Calculated properties

1. monoclinic Cd(SeH)Br (#12): r2SCAN+rVV10 valence-band separation E<sub>v1</sub> − E<sub>v2</sub> 0.31 eV